{"formula": "non-crystalline InGaZnO₄", "case": "14 O atoms (those within 4 Å of the defect) at an O vacancy (charge +2; the missing O was bonded to 1 Ga and 3 Zn; nearest metals Zn at 2.1 Å, Zn at 2.6 Å, Zn at 2.7 Å, Ga at 2.9 Å and In at 3.5 Å)", "xc": "r2SCAN", "remark": "not checked against measurements; a learned potential made the glass; without the cell's charged background, about 0.2 eV higher per unit of positive charge", "mean O 1s binding energy shift in the initial-state approximation, relative to the same atoms without the defect [eV]": 0.11}